{"compound": "HCOOH adsorbed on a Ru(101̄5) slab already carrying 1.2 chd per nm²", "system": "1.69 nm² cell, chd: 1,3-cyclohexadiene", "method": "optB88-vdW//rev-vdW-DF2", "remark": "the same calculation in rev-vdW-DF2 missed its lab check on clean surfaces; an adsorbed state may be short-lived; the clean surface's cell may differ in width", "coverage-induced change in adsorption energy from the clean surface (positive if weaker) [eV]": 0.14}
{"compound": "Ir(MeCp)(cod) adsorbed on Ir(211) precovered with 7.7 CO per nm²", "system": "1.82 nm² cell, cod: 1,5-cyclooctadiene", "method": "rev-vdW-DF2", "remark": "this method missed its lab check on clean surfaces; an adsorbate's ring lies on the surface, and has nearly left its metal; it binds differently on the clean surface", "coverage-induced change in adsorption energy from the clean surface (positive if weaker) [eV]": 3.00}